compound & space group & case & functional & result \\
\hline
ScGaO3 & Pnma & - & r2SCAN & volume 10.0 Å³/atom \\
As₂Ge₃Se₆ & R3̄m & - & vdW-DF-cx & density 5.74 g/cm³; energy above competing phases 5 meV/atom \\
Li₂Pt₃Si & R3̄m & - & r2SCAN & formation energy -0.74 eV/atom \\
Ag₅O₄Si & Pnnm & - & r2SCANh & calculated band gap 1.58 eV \\
Ni4Cu3 & R-3m & - & r2SCAN & density 9.27 g/cm³; energy above competing phases 16 meV/atom; cohesive energy 4.31 eV/atom; states at Fermi level 0.77 per eV per atom \\
Rh₃Si₇ & Im3̄m & - & r2SCAN & density 5.78 g/cm³; energy above competing phases 112 meV/atom; cohesive energy 5.30 eV/atom; states at Fermi level 0.02 per eV per atom \\
Sc3AlSi2 & Cmcm & (103) surface & r2SCAN+rVV10 & work function 4.18 eV \\
Sr3HoRhO6 & R-3c & - & r2SCAN & electronic permittivity by r2SCAN 4.43 \\
CdZn3Se4 & P-43m & - & r2SCAN & electronic permittivity by r2SCAN 6.44 \\
dolomite-type BaTi(BO3)2 & R-3 & (10-14) surface & r2SCAN & surface energy 0.64 J/m2 \\
Cr₄Nb₂Si₅ & Ibam & - & r2SCAN & net magnetic moment 0.00 μB/atom \\
Au₂BaPd₃ & P6/mmm & - & r2SCAN & formation energy -0.53 eV/atom \\
Bi₃OSr₆ & Cmc2₁ & - & r2SCAN+rVV10 & formation energy -1.36 eV/atom \\
S₆Sc₅(131) slab & C2/m & - & r2SCAN & surface energy 0.62 J/m2 \\
Bi2MgTiO6 & R3 & - & derived from HSE06, and from the study of self-trapping (r2SCAN, with the carrier's self-interaction removed), with any spin-orbit correction & calculated band gap, with any spin-orbit shift, less the depth of the self-trapped electron's level 2.52 eV \\
Fe₂La₂NP₂(001) slab & C2/m & - & r2SCAN & work function 2.32 eV \\